formula; system; theory; remark; electric quadrupole interaction constant C_Q(⁶⁷Zn) [MHz]
amorphous InGaZnO4; Zn atom (bonded to 5 O at 2.00 to 2.20 Å), defect-free, quenched sample 3; LAK on r²SCAN geometries; "such values missed their lab check; a learned potential made the glass"; 10.8
amorphous In-Ga-Zn oxide (In:Ga:Zn = 2:1:3); "Zn atom (bonded to 4 O; 3.70 Å from the defect) at an O vacancy holding one H (charge -1; as H on metal; the missing O was bonded to 1 In, 1 Ga and 2 Zn; nearest metals In at 1.9 Å, Ga at 1.9 Å, Zn at 2.4 Å, Zn at 2.4 Å and Zn at 3.4 Å)"; LAK on r²SCAN geometries; "such values missed their lab check; a learned potential made the glass; it may ionize in a larger cell; metals trap two of the electrons, and in HSE06 such forms are almost never as stable as charge +1"; -21.1